First-principles data

Within DFT (PBEsol), GeTe8Ti3 (space group P2) is found to have a volume of 26.7 Å³ per atom.